SG4 run on Sr3TaN3 [Cmcm] (remark: doubtful: it includes the strain energy of another functional's geometry) finished: formation energy = -0.89 eV/atom
DFT-LDA run on tetragonal Zn2TiO4 (remark: doubtful: it includes the strain energy of another functional's geometry) finished: formation energy = -2.39 eV/atom; vs experiment: formation enthalpy -1649.8 kJ/mol (tetragonal, 298 K)
GGA-PBEsol run on SnPb2Si3C4Ge2 [P1] finished: formation energy = 0.63 eV/atom
GGA-PBEsol run on BaAg3In4 [P4/mmm] finished: formation energy = -0.22 eV/atom
GGA-PBEsol run on YScAu2Ge2 [P3m1] finished: formation energy = -0.85 eV/atom
PET-MAD-S 1.6 (machine-learned potential) run on ZnGePAs [Cc] finished: formation energy = -0.26 eV/atom
HSE run on Li4Ba2AsP3 [Amm2] finished: formation energy = -0.96 eV/atom
PET-MAD-S 1.6 (machine-learned potential) run on Zn3SSe2 [Cc] finished: formation energy = -0.92 eV/atom
PET-OMAD-S (machine-learned potential) run on Ba2LaRu6Sb6 [Fmmm] finished: formation energy = -0.41 eV/atom
r2SCAN+D3(BJ) run on NbMo2Se6 [Cm] finished: formation energy = -0.82 eV/atom
rSCAN run on wadsleyite (Mg2SiO4) (remark: doubtful: it includes the strain energy of another functional's geometry) finished: formation energy = -3.11 eV/atom; vs experiment: formation enthalpy -2142 kJ/mol (β, 298 K)
r²SCAN run on PtTa2S6 [C2/m], free-standing 2D crystal, 1L (remark: doubtful: it includes the strain energy of another functional's geometry) finished: formation energy = -1.00 eV/atom
PET-OMat-S (machine-learned potential) run on V11Co [Immm] finished: formation energy = -0.06 eV/atom
MACE-MPA-0 (machine-learned potential) run on Au3GeSb [P-1] (remark: doubtful) finished: formation energy = 0.02 eV/atom
r2SCAN+SOC run on ZrMo3C2N2 [C2/m] (remark: doubtful: it includes the strain energy of another functional's geometry) finished: formation energy = -0.48 eV/atom
r2SCAN+rVV10 run on Mg4ZnSTeSe3 [P1] finished: formation energy = -1.26 eV/atom
GGA-PBEsol run on NiB4 [R-3m] finished: formation energy = -0.06 eV/atom
optB86b-vdW run on Sc6GeS5 [C2/m] (remark: doubtful: it includes the strain energy of another functional's geometry) finished: formation energy = -1.90 eV/atom
MACE-MPA-0 (machine-learned potential) run on Ag2In3 [C2/m] finished: formation energy = 0.00 eV/atom
optPBE-vdW run on In3Sn [I4/mmm] (remark: doubtful: it includes the strain energy of another functional's geometry) finished: formation energy = 0.03 eV/atom
r2SCAN+rVV10+SOC run on monoclinic ZnAs2 (remark: doubtful: it includes the strain energy of another functional's geometry) finished: formation energy = -0.19 eV/atom; vs experiment: formation enthalpy -7.6 kcal/mol (298 K)
PET-OMAD-S (machine-learned potential) run on In3Al2P2N2As [Pm] finished: formation energy = -0.22 eV/atom
vdW-DF-cx run on Ti4Au4AlTl3 [P-43m] (remark: doubtful: it includes the strain energy of another functional's geometry) finished: formation energy = -0.16 eV/atom
BLYP run on La5TlS4 [I4/m] (remark: doubtful: it includes the strain energy of another functional's geometry) finished: formation energy = -1.79 eV/atom